Calculated properties

Compound	System	Functional	Shortest adsorbate-surface H(ads)···Cl(surf) contact (non-bonded) [angstrom]
SiH2(NMe2)2 adsorbed on Si(100)-(2×1), with one Cl on each dimer atom	coverage 0.85 per nm², intact	r2SCAN+rVV10	2.88
atomic H adsorbed on β-Si3N4(0001) with 6.0 Cl and 6.0 NH per nm²	adsorbate surface density 0.67 × 10¹⁸ m⁻²	r2SCAN+rVV10	2.76